DFT results

Calculations on the (110) surface of tetragonal LaVO4 in I41/amd (10.5 Å film) with PBEsol yield a CBM depth below vacuum of 4.31 eV. With PBEsol, we obtain for a neutral As vacancy (site 3 of 3) in In4PAs3 in R3m (32-atom cell, from the pure elements) a ΔEf of 2.31 eV.